DFT results

Compound & System & Theory & Remark & Result \\
\hline
N dangling bond (backed by three Ga) near the interface of Si3N4 on the polar faces of GaN & 0.8 Å into the GaN from interface 2, the N face, (000-1), of GaN against Si3N4, total charge 0, reaction: N• + H2 → N-H + H & r2SCAN meta-GGA & one path at one site in one model; the released atom ends up bonded, not free; the reactants have a lower arrangement; not checked against measurements & relative energy of the initial state (zero: separated neutral dangling bond and H2 gas molecule) 0.35 eV \\
Si DB (Si2O≡Si•) near the Si(001)/nitrided SiO2/HfO2 interface & 0.4 Å into the Si from interface 4, the lower (001) face of Si against SiO2, total charge 0, reaction: Si• + H2 → Si-H + H & HSE06 hybrid DFT & one path at one site in one model; the released atom ends up bonded, not free; this method missed its lab check & relative energy of the initial state (zero: separated neutral dangling bond and H2 gas molecule) 0.01 eV; ΔE(∞), reactants and products each at infinite separation 0.88 eV \\
a Si dangling bond (backed by three O) near the interface of SiO2 on Si(111) & 4.8 Å into the amorphous SiO2 from interface 2, total charge 0, reaction: Si• + H2 → Si-H + H & r2SCAN+rVV10 & one path at one site in one model; the same calculation in HSE06 missed its lab check & relative energy of the initial state (zero: separated neutral dangling bond and H2 gas molecule) 0.01 eV; saddle-point energy relative to the neutral dangling bond and H2 at infinite separation 0.37 eV; EFS − E(DB⁰) − E(H2, gas) 0.21 eV; ΔE(∞), reactants and products each at infinite separation 0.36 eV \\
dangling bond of Si3≡C• type near the SiO2 interface with both polar faces of 4H-SiC (model 2) & 0.8 Å into the 4H-SiC from interface 2, the C face, (000-1), of 4H-SiC against SiO2, total charge 0, reaction: C• + H2 → C-H + H & HSE06 hybrid DFT & one path at one site in one model; this method missed its lab check & relative energy of the initial state (zero: separated neutral dangling bond and H2 gas molecule) 0.15 eV; saddle-point energy relative to the neutral dangling bond and H2 at infinite separation 0.55 eV; EFS − E(DB⁰) − E(H2, gas) 0.12 eV; ΔE(∞), reactants and products each at infinite separation 0.03 eV \\
O₂Ge-back-bonded Ge dangling bond near the GeO2/Ge(001) interface of model 2 & 1.1 Å into the amorphous GeO2 from interface 1, total charge 0, reaction: Ge• + H2 → Ge-H + H & LC-ωPBE & one path at one site in one model; not checked against measurements & relative energy of the initial state (zero: separated neutral dangling bond and H2 gas molecule) 0.12 eV; saddle-point energy relative to the neutral dangling bond and H2 at infinite separation 1.20 eV; ΔE(∞), reactants and products each at infinite separation 1.09 eV \\
SiO2 on Si0.75Ge0.25(110) strained to Si & Si dangling bond (backed by three Si, a centre of the Pb family) near the interface, 0.9 Å into the Si0.75Ge0.25 from interface 1, total charge 0, reaction: Si• + H2 → Si-H + H & HISS & one path at one site in one model; the released atom ends up bonded, not free; the reactants have a lower arrangement; the same calculation in HSE06 missed its lab check & relative energy of the initial state (zero: separated neutral dangling bond and H2 gas molecule) 0.27 eV \\
N dangling bond (backed by two Al and one Ga) near the interface of Si3N4 on the polar faces of Al0.25Ga0.75N & 0.8 Å into the Al0.25Ga0.75N from interface 2, the N face, (000-1), of Al0.25Ga0.75N against Si3N4, total charge 0, reaction: N• + H2 → N-H + H & r2SCAN meta-GGA & one path at one site in one model; the released atom ends up bonded, not free; the start is hardly a minimum; the H2 is bound to the site; not checked against measurements & relative energy of the initial state (zero: separated neutral dangling bond and H2 gas molecule) 0.35 eV \\